Computed values

We ran LDA on neutral B in an interstitial position in ScZnIn<sub>2</sub> (space group P4/mmm, No. 123) (supercell of 32 atoms) and found that its density of states N(E) averaged over approximately E<sub>F</sub> ± 0.4 eV is 0.390 states/eV per atom.
When Pd substituting for Ga in beta-GaSe (space group P63/mmc) (1 in 16) is calculated with HSE06+D3(BJ), the calculated energy of the lowest unoccupied state relative to the highest occupied state is 0.000 eV.
When Co<sub>2</sub>Pt<sub>2</sub>Ni<sub>5</sub> (space group C2/m, No. 12) is calculated with PBEsol, the density of states N(E) averaged over approximately E<sub>F</sub> ± 0.4 eV is 1.300 states/eV per atom, the degree of spin polarisation around E<sub>F</sub> is -59.30 %, the Hill shear modulus is 109.0 GPa, the Young's modulus (Voigt–Reuss–Hill average) is 284.1 GPa, the maximum site-projected spin moment is 1.832 μ_B and the Voigt-Reuss-Hill Poisson ratio ν<sub>VRH</sub> is 0.303.
We ran HISS on the (100) face of In<sub>3</sub>N<sub>2</sub>P (space group Imm2, No. 44) (3.7 Å slab) and found that its calculated direct gap E<sub>g</sub>,dir is 2.961 eV.
We ran rVV10 on a two-dimensional crystal of MoTe<sub>2</sub> (space group P-6m2, No. 187) (1-layer) and found that its average electron effective mass is 0.58 m₀.
We ran OFR2 on the (11-20) face of ScPd<sub>2</sub>AgGa<sub>2</sub> (space group P-3m1, No. 164) (8.8 Å slab) and found that its work function Φ is 4.34 eV.
When Mg3Ir2RhIn3 (space group P-62m) is calculated with SevenNet-0 (machine-learned potential), the Hill shear modulus is 26.58 GPa, the Young's modulus (Voigt–Reuss–Hill average) is 72.98 GPa, the single-crystal elastic constant C11 is 152.9 GPa, the single-crystal elastic constant C12 is 92.43 GPa, the single-crystal elastic constant C13 is 72.08 GPa and the single-crystal elastic constant C33 is 107.8 GPa.
We ran PBEsol on SrCaGe (space group P-62m, No. 189) and found that its single-crystal elastic constant C44 is 30.47 GPa, its Voigt-Reuss-Hill Poisson ratio ν<sub>VRH</sub> is 0.216, its longitudinal sound velocity v<sub>l</sub> (polycrystalline) is 4.297 km/s, its transverse sound velocity v<sub>t</sub> of the polycrystalline aggregate is 2.586 km/s and its elastic Debye temperature θ<sub>D</sub> is 274.8 K.
We ran PET-OMAD-S (machine-learned potential) on the (100) face of ScRhSi<sub>3</sub> (space group Cmmm, No. 65) (3.9 Å slab) and found that its specific surface energy is 1.55 J m⁻².
When neutral antisite Ga on the Pt sublattice in Pt<sub>3</sub>GaO<sub>8</sub> (space group R-3m, No. 166) (supercell of 24 atoms) is calculated with r2SCAN+D3(BJ), the density of states N(E) averaged over approximately E<sub>F</sub> ± 0.4 eV is 0.651 states/eV per atom.
When the (11-20) face of HgZn<sub>3</sub>Se<sub>4</sub> (space group P3m1, No. 156) (4.1 Å slab) is calculated with N12 (remark: doubtful: it includes the strain energy of another functional's geometry), the specific surface energy is 0.11 J m⁻².
When a two-dimensional crystal of HfTaSe (space group P4/nmm, No. 129) (3L) is calculated with rev-vdW-DF2, the work function Φ is 4.19 eV.
When the (110) face of Ti<sub>3</sub>W<sub>2</sub>Zn (space group P4/mmm, No. 123) (6.7 Å slab) is calculated with HSE06, the work function Φ is 4.67 eV.
We ran HSE06 on CoNiPt<sub>2</sub>Se<sub>8</sub> (space group P1, No. 1) (remark: doubtful: it includes the strain energy of another functional's geometry) and found that its enthalpy of formation is -0.39 eV per atom.
We ran PBEsol on Cd substituting for Mn (site 1 of 2) in Ti3Mn2 (space group P4/mmm) (1 in 16) and found that its substitution energy E<sub>sub</sub> is 1.08 eV.
When a (100) film of TaRuRhGe (about 8 Å thick, with Pt for the outermost Rh) is calculated with PBEsol, the density of states N(E) averaged over approximately E<sub>F</sub> ± 0.2 eV is 0.582 states/eV per atom.
We ran PBEsol on Tl substituting for Al in V7Al (space group R-3m) (1 in 4) and found that its density of states N(E) averaged over approximately E<sub>F</sub> ± 0.4 eV is 1.261 states/eV per atom.
We ran r2SCAN+rVV10 on Pt<sub>2</sub>Sn<sub>2</sub>MoWS<sub>12</sub> (space group C2, No. 5) and found that its mean separation ⟨d⟩ between molybdenum and its 6 closest neighbors is 2.418 Å and its mean separation ⟨d⟩ between tungsten and its 6 closest neighbors is 2.405 Å.
When the (100) face of BiInO<sub>3</sub> (space group Pna2<sub>1</sub>, No. 33) (8.9 Å slab) is calculated with PBEsol, the electron affinity is 3.81 eV.
When KNa<sub>2</sub>NiO<sub>2</sub> (space group I4/mmm, No. 139) is calculated with HISS (remark: doubtful), the calculated bandgap is 3.56 eV.
When Hf<sub>2</sub>TiWNi<sub>2</sub>Si<sub>6</sub> (space group Cm, No. 8) is calculated with LDA (remark: doubtful: it includes the strain energy of another functional's geometry), the mixing enthalpy with respect to Amm2 HfTiNiSi<sub>3</sub> and Amm2 HfWNiSi<sub>3</sub> is -9.616 meV atom⁻¹.
When a Cu dopant on a Mg site in double perovskite MgLa<sub>2</sub>PtO<sub>6</sub> (substitution level 1/4) is calculated with HSE06, the calculated widest band gap in the vicinity of the Fermi level is 2.075 eV, the calculated energy of the lowest unoccupied state relative to the highest occupied state is 2.075 eV, the total magnetization of the cell is 1 μ_B and the maximum site-projected spin moment is 0.771 μ_B.
When Sr<sub>4</sub>Ni<sub>8</sub>GaSiGe<sub>2</sub> (space group Pm, No. 6) is calculated with PBEsol, the enthalpy of formation is -0.44 eV per atom.
When Sc25Cd2N27 (space group Immm) (close pair) is calculated with r2SCAN, the density of states N(E) averaged over approximately E<sub>F</sub> ± 0.4 eV is 0.207 states/eV per atom and the binding energy E<sub>b</sub> of the defect pair (negative for attraction) is 0.066 eV.
We ran HSE06 on the (010) face of KSr<sub>2</sub>RuO<sub>5</sub> (space group Immm, No. 71) (9.1 Å slab) (remark: not the ground state; doubtful: the smearing may have much effect on the result) and found that its magnetic moment is 0.33 Bohr magnetons per atom.
When Zr2Ir (space group I4/mcm) is calculated with PBEsol, the density of states N(E) averaged over approximately E<sub>F</sub> ± 0.2 eV is 1.192 states/eV per atom.
When the (010) surface of PbSnSSe (space group P21/m) (8.4 Å film) is calculated with HSE06, the electron affinity is 3.28 eV.
When the (100) face of MnAu<sub>2</sub>Ag (space group I-4m2, No. 119) (6.0 Å slab) is calculated with HSEsol (remark: doubtful: it includes the strain energy of another functional's geometry), the specific surface energy is 1.30 J m⁻².
When an Ag dopant on a Be site in wurtzite BeO (substitution level 1/18) is calculated with revTPSS, the total magnetization of the cell is 1 μ_B and the maximum site-projected spin moment is 0.360 μ_B.
When the (10-11) face of Fe<sub>2</sub>Co<sub>3</sub> (space group R-3m, No. 166) (8.5 Å slab) is calculated with BEEF-vdW (remark: not the ground state), the magnetic moment is 2.05 Bohr magnetons per atom.
When the (001) surface of AgPbAsS3 (space group P21/c) (3.6 Å film) is calculated with PBEsol, the ionisation energy is 5.10 eV.
We ran PET-OMat-S (machine-learned potential) on a Cd dopant on an In site in La<sub>2</sub>Pd<sub>4</sub>InAl (space group P-3m1, No. 164) (substitution level 1/4) and found that its substitution energy E<sub>sub</sub> is 0.38 eV.